DFT results

We ran PBEsol on r2SCAN geometries on tungsten diffusing interstitially in Ti3SiC2 (P6_3/mmc, no. 194) (remark: not checked against measurements) and found that its migration energy in the (001) plane is 0.53 eV and its solution energy at the highest saddle point, relative to bulk W is 3.35 eV.

When the Si(i) defect in Ni2Si (Pnma, no. 62) is calculated with r²SCAN (remark: this method missed its lab check on diffusion in compounds; its lowest form is Si on Ni's site plus Ni interstitial), the c-axis migration barrier is 0.97 eV, the Q∥c (formation plus migration), stoichiometric crystal at 300 °C is 5.25 eV and the Esp − E_unrec (∥ c), saddle point minus unreconstructed defect is 0.43 eV.

When H migration by the interstitial mechanism in rhombohedral LaAlO3 (R-3c) (path: the lowest for long-range travel, charge +1) is calculated with HSE (remark: an unconfirmed saddle; not checked against measurements), the migration energy barrier is 0.21 eV.

We ran r²SCAN on C migration by the interstitial mechanism in zinc-blende SiGe (F-43m) (an ordered alloy, path: the lowest for long-range travel, charge 0) (remark: not checked against measurements) and found that its migration energy barrier is 0.90 eV, its migration volume ΔVm = ∂Em/∂P is -3.0 Å^3, its lowest slope of migration energy vs. tensile biaxial strain in the (001) plane among hop orientations is -91 meV/%, its biaxial strain sensitivity of the activation energy for migration, (001) plane, tension positive, signed maximum over orientations is 116 meV/%, its lowest (signed) strain coefficient of the migration energy among orientations, under uniaxial tension along [110] is -63 meV/% and its highest change in migration barrier per unit tensile strain over all orientations, uniaxial stress along [110] is 99 meV/%.

When the Lu adatom on Al-terminated L12 Al3Lu(110) (ideal cut, lowest-energy termination) is calculated with GGA-PBEsol (remark: the same calculation in r2SCAN missed its lab check on pure metals' adatoms; its lowest form is Lu on Al's site plus Al adatom; a lower path may exist; this ideal face wouldn't be stable in equilibrium), the migration barrier along [001] is 0.94 eV, the diffusion activation energy Q = E_f + Em along [001], stoichiometric crystal at 300 °C is 1.79 eV and the TS energy along [001] relative to the unreconstructed defect is 0.91 eV.

When copper diffusing interstitially in ZrN (Fm-3m, no. 225) is calculated with r²SCAN (remark: not checked against measurements), the Em (3D) is 0.92 eV, the solution energy at the highest saddle point, relative to bulk Cu is 8.03 eV, the energy of the true interstitial relative to the lowest-energy configuration, in which it occupies a host site is 0.16 eV and the activation energy for migration as a true interstitial, with no stop on a host atom's site is 0.76 eV.

We ran RPBE+D4 on diffusion of the Co self-interstitial in bulk B20 CoSi (remark: the same calculation in r2SCAN missed its lab check; not relaxed in its magnetic state) and found that its activation energy for migration is 1.32 eV.

We ran RPBE on the Hf(i) defect in HfAl (Cmcm, no. 63) (remark: the same calculation in r2SCAN missed its lab check on diffusion in compounds; its lowest form is Hf on Al's site plus Al interstitial) and found that its migration barrier along the a axis is 1.47 eV, its Qa (E_f + Em), stoichiometric crystal at 300 °C is 5.18 eV, its saddle-point energy relative to the unreconstructed defect, along a is 1.10 eV, its c-axis migration barrier is 1.39 eV, its Q∥c (formation plus migration), stoichiometric crystal at 300 °C is 5.10 eV and its migration energy along c, referenced to the lowest-energy metastable state on the migration path is 1.01 eV.

When a single Al adatom on the mixed Al/Li-terminated (111) surface of L1_2-Al3Li (top atoms shifted to the lowest form found in the cut's own cell) is calculated with r²SCAN (remark: this method missed its lab check on pure metals' adatoms; its lowest form is Al on Li's site plus Li adatom; this form of the face wouldn't be stable in equilibrium), the migration barrier along [10-1] is 1.14 eV, the diffusion activation energy Q = E_f + Em along [10-1], stoichiometric crystal at 300 °C is 1.52 eV, the diffusion barrier along [10-1] measured from the lowest-energy metastable state on the pathway is 0.82 eV, the Em⊥, migration barrier perpendicular to the [10-1] direction is 1.14 eV, the E_f + Em, diffusion ⊥ [10-1], stoichiometric, 300 °C is 1.52 eV and the migration barrier across [10-1] relative to the lowest metastable state on the path is 0.82 eV.

We ran GGA-PBEsol on interstitial Pd in Pd2Al3 (P-3m1) (remark: the same calculation in r2SCAN missed its lab check on diffusion in compounds; a lower path may exist) and found that its c-axis migration barrier is 4.68 eV and its Q∥c (formation plus migration), stoichiometric crystal at 300 °C is 5.15 eV.

When Ta migration by the interstitial mechanism in Ti5Si3 (P63/mcm) is calculated with optB86b-vdW on r2SCAN geometries (remark: not checked against measurements), the migration energy along [001] is 1.02 eV, the Em (3D), upper bound is 3.30 eV, the solution energy at the highest saddle point, relative to bulk Ta is 3.77 eV, the energy of the true interstitial relative to the lowest-energy configuration, in which it occupies a host site is 0.34 eV and the activation energy for migration as a true interstitial, with no stop on a host atom's site is 0.68 eV.

We ran RPBE on vacancy-assisted diffusion of substitutional chromium on iridium sites in Ir (path: the lowest for long-range travel) and found that its migration energy barrier is 2.29 eV.

When diffusion of the pair of substitutional As and a vacancy on Si sites along the Σ13 (510)[001] symmetric tilt grain boundary in diamond-cubic Si (charge 0) is calculated with GGA-PBEsol (remark: not checked against measurements; a lower path may exist), the migration barrier along [1-50] is 2.20 eV, the lowest activation energy for migration along the boundary minus that in the bulk is 1.23 eV and the migration barrier in the easiest direction minus the bulk's, plus the segregation energy is 0.06 eV.

When Si migration by the interstitial mechanism in zinc-blende GaP (F-43m) (path: the lowest for long-range travel, charge +2) is calculated with GGA-PBEsol (remark: not checked against measurements), the migration energy barrier is 1.09 eV.

We ran RPBE on the Al vacancy on the Al/Rh-terminated (110) surface of CsCl-type RhAl (ideal cut) (remark: the same calculation in r2SCAN missed its lab check on pure metals' adatoms) and found that its migration barrier along [001] is 1.12 eV and its diffusion activation energy Q = E_f + Em along [001], stoichiometric crystal at 300 °C is 2.71 eV.

We ran r²SCAN on the W vacancy on bcc W(111) (in a larger cell of 135 sites, ideal cut) (remark: this method missed its lab check on pure metals' adatoms; this ideal face wouldn't be stable in equilibrium) and found that its migration energy barrier is 2.10 eV.